compound & case & method & remark & vacuum-level shift upon adsorption (vs. the adsorbate-free surface) [eV] \\
\hline
hydroxylated α-Al$_2$O$_3$(0001) slab carrying 15.3 bridging OH groups per square nanometer of surface & intact adsorbed SnF4, adsorbed at a surface density of 0.73 × 10¹⁴ per cm² & r2SCAN on r2SCAN+rVV10 geometries & at best metastable, as a reacted form is lower; a bond of the surface opens & 1.99 \\
amorphous SiO$_2$ surface at a coverage of 4.1 OH per nm² & intact adsorbed BCl3, adsorbed at a surface density of 0.69 × 10¹⁴ per cm² & r2SCAN on r2SCAN+rVV10 geometries & one small patch, and a learned potential made the glass; the surface is metastable, as it has a lower form & 0.59 \\